Computed values

formula; case; theory; remark; result
Cu(P(CH3)3)(acac) adsorbed on Al-terminated θ-CuAl2(001) precovered with 5.5 CH3 per nm²; 1.83 nm² cell, acac: acetylacetonate; rev-vdW-DF2; "this method missed its lab check on clean surfaces; the surface itself rearranges; the layer rearranges into a higher form than its reference, and a lower one may exist; it may split as it lands; a bond is so stretched that an adsorbate may be little more than its pieces; the clean surface was searched harder than the layer"; adsorption energy relative to that on the clean surface (positive = destabilized) 0.84 eV
reaction CH4* → CH3* + H* on Ni-terminated δ-Ni2Si(100) (axes b < a < c) precovered with 7.6 CH3 per nm²; 1.05 nm² cell; harmonic transition-state theory on rev-vdW-DF2; "this method missed its lab check on clean surfaces' barriers; the layer rearranges into a higher form than its reference, and a lower one may exist; the search may have missed a lower arrangement of the layer"; "base-10 logarithm of the forward reaction rate constant in s⁻¹ at 200 °C -8.4; base-10 logarithm of the forward reaction rate constant in s⁻¹ at 300 °C -5.2; base-10 logarithm of the forward reaction rate constant in s⁻¹ at 400 °C -2.9; log10 of the backward rate constant in site⁻¹ s⁻¹ at 300 °C and unit coverages 11.6; common logarithm of the reaction probability per surface collision from the gas phase at 300 °C, layer blocking not included -16.9"
the reaction Ru(tmm)(CO)3* → Ru(CO)3* + tmm* on Ru(10-15) precovered with 8.9 CO per nm²; 1.69 nm² cell, tmm: trimethylenemethane; harmonic transition-state theory on rev-vdW-DF2; "this method missed its lab check on clean surfaces' barriers; the saddle has no imaginary mode on a rigid slab; may be too fast, as any rise to the separated fragments isn't counted"; common logarithm of the reaction probability per surface collision from the gas phase at 300 °C, layer blocking not included 0.0
Al(C2H5)F2 adsorbed on Al-terminated D023-ZrAl3(110); -; rev-vdW-DF2; -; "minimum Al-Al bond length between adsorbate and surface 2.84 Å; d(Al_ads–Zr_surf), shortest 2.95 Å; d(F_ads–Al_surf), shortest 1.88 Å; intra-adsorbate Al–C bond length 1.97 Å; C-C bond length of the adsorbed species 1.53 Å; r_max(Al–F), adsorbate-internal bonds 1.87 Å"